Computed values

When Ta$_4$WC$_2$N$_3$ [P3m1] is calculated with DFT-PBEsol, the bulk modulus B is 355 GPa.
When Sr$_8$RuPt$_3$ [Pm$\bar{3}$m] is calculated with MACE-MPA-0 (machine-learned potential), the heat of formation is -0.39 eV/atom.
We ran DFT (r2SCAN) on Na$_2$In$_2$OSe$_3$ [C2] and found that its computed band-gap energy is 1.73 eV.
When Y3AsTe2 [P-3m1] (+1.5% biaxial strain in the (0001) plane) is calculated with hybrid DFT (HSE06), the volume is 27.8 Å³ per atom.
We ran hybrid DFT (HSE06) on Mg$_2$AgAu$_4$ [I4/mmm] and found that its frequency of the lowest Γ-point optical mode (negative values denote imaginary frequencies) is 41.50 cm^-1.
When SrHfSi2O7 [Cmcm] is calculated with DFT (r2SCAN), the computed band-gap energy is 5.33 eV.
We ran DFT-PBEsol on TiAuGa [F-43m] and found that its heat of formation is -0.43 eV/atom.
When LuCoF$_6$ [R$\bar{3}$] is calculated with DFT (r2SCAN) (remark: doubtful: the run may have ended in a false, metastable or unconverged electronic or spin state), the frequency of the lowest Γ-point optical mode (negative values denote imaginary frequencies) is -539.8 cm^-1.
When CoPdCu$_2$N [P4/mmm] is calculated with DFT (r2SCAN), the lattice parameter along the a axis is 3.912 Å and the maximum first-shell bond length around nitrogen is 1.956 Å.
We ran DFT-PBEsol on VAuGa [P-62m] (remark: not the ground state) and found that its net magnetic moment μ is 0.53 Bohr magnetons per atom.
When Nb2CSeTe [Cm] is calculated with PBEsol+DMFT, the long-time d-shell moment in the paramagnet (maximum over sites) is 0.000 Bohr magnetons, the max. instantaneous d moment is 1.692 Bohr magnetons and the quasiparticle mass renormalization is 1.060.
We ran DFT (LDA) on Zn$_2$SeCl$_2$ [P$\bar{3}$m1] (with the lattice vectors of Zn$_2$SCl$_2$) and found that its frequency of the lowest Γ-point optical mode (negative values denote imaginary frequencies) is 86.55 cm^-1.
When CaO (+2% (110) biaxial strain) is calculated with PBEsol0, the frequency of the lowest Γ-point optical mode (negative values denote imaginary frequencies) is 245.2 cm^-1.
We ran hybrid DFT (HSE06) on Pt$_2$CoAl$_3$ [P4/mmm] (under uniaxial strain of -1.5% in the [110] direction) and found that its frequency of the lowest Γ-point optical mode (negative values denote imaginary frequencies) is 48.73 cm^-1.
When Gd2S3-type Sc$_2$O$_3$ is calculated with DFT (r2SCAN), the lattice parameter along the a axis is 5.614 Å, the lattice parameter b is 3.049 Å, the lattice constant c is 12.06 Å, the volumetric mass density is 4.437 g/cc and the average nearest-neighbor distance ⟨d$_{NN}$⟩ is 2.092 Å. Measurements on Sc2O3 (cubic, Ia-3) find a density of 3.864 g/cm³ (298 K).
When Lu$_3$Ni$_2$Au [P4/mmm] is calculated with hybrid DFT (HSE06), the computed band-gap energy is 0.00 eV.
When Ca$_3$Sb$_2$S$_4$Te$_2$ [R$\bar{3}$m] (+0.75% (0001) biaxial strain) is calculated with HSE06+D3(BJ), the volume is 25.0 Å³ per atom.
We ran hybrid DFT (HSE06) on NbSi$_2$ [Cmcm] (-1.2% (001) biaxial strain) and found that its frequency of the lowest Γ-point optical mode (negative values denote imaginary frequencies) is 86.94 cm^-1.
When Na$_2$YLiI$_5$Br [P1] is calculated with DFT-PBEsol, the Debye characteristic temperature from elastic data is 123.0 K.
We ran DFT (r2SCAN) on RbCu$_3$SSe [P3m1] (with the lattice vectors of CsCu$_3$SSe) and found that its frequency of the lowest Γ-point optical mode (negative values denote imaginary frequencies) is 53.05 cm^-1, its average ε$_∞$ is 4.702 and its directionally averaged long-wavelength refractive index is 2.168.
We ran hybrid DFT (HSE06) on BaLaMnO4 [I4mm] and found that its maximum site-projected spin moment is 3.403 Bohr magnetons.
When Ti4WPd3 [P4/mmm] is calculated with PET-MAD-S 1.6 (machine-learned potential), the stiffness matrix element C44 is 57.85 GPa, the Poisson's ratio (Voigt–Reuss–Hill average) is 0.414, the polycrystalline longitudinal sound velocity is 4.540 km/s, the polycrystalline shear wave velocity is 1.742 km/s and the Debye characteristic temperature from elastic data is 234.8 K.
When Nb$_3$SeS$_8$ [C2/m] is calculated with r2SCAN+D3(BJ) (remark: doubtful: the cell and its end members may not have kept one structure), the ΔH$_{mix}$ relative to SeS$_2$ (C2) and NbS$_2$ (C2) is 113.1 meV per atom.
We ran N12 on LuAgSSe [R$\bar{3}$m] and found that its heat of formation is -1.07 eV/atom.
When Co2AgAl [P3m1] is calculated with hybrid DFT (HSE06), the computed band-gap energy is 0.00 eV.
When Rh2PdZn3 [P4/mmm] (+0.5% biaxial strain in the (100) plane) is calculated with DFT (LDA), the density of states within about 0.2 eV of the Fermi energy is 0.432 states/eV per atom.
When Ge$_3$Ga$_3$Sb$_3$Se$_2$S [P31m] is calculated with rVV10, the heat of formation is -0.24 eV/atom.
We ran r2SCAN+D3(BJ) on HfSn$_2$GeO$_8$ [Cmm2] and found that its CBM effective mass is 0.30 m_0.
We ran HSE06+D3(BJ) on ScHBrI [R3m] and found that its frequency of the lowest Γ-point optical mode (negative values denote imaginary frequencies) is 95.41 cm^-1.
We ran DFT-PBEsol on Ba3NF3 [Pm-3m] (remark: without LO-TO splitting) and found that its highest optical phonon frequency at Γ is 172 cm^-1.
When HfZr$_2$Pt$_3$Ga$_3$ [Amm2] is calculated with PET-OMAD-S (machine-learned potential) (remark: without LO-TO splitting), the highest optical phonon frequency at Γ is 212 cm^-1.
When MgCdSe$_2$ [R3m] is calculated with DFT-PBEsol, the frequency of the lowest Γ-point optical mode (negative values denote imaginary frequencies) is 29.52 cm^-1.